Simulation summary

r²SCAN run on Fe₅B₆ (Cmmm, orthorhombic), (101) slab finished: surface energy γ = 1.9 J/m2